First-principles data

DFT-r2SCAN gives Rb2Na2HgP2 (space group R-3m) an E_form of -0.42 eV per atom.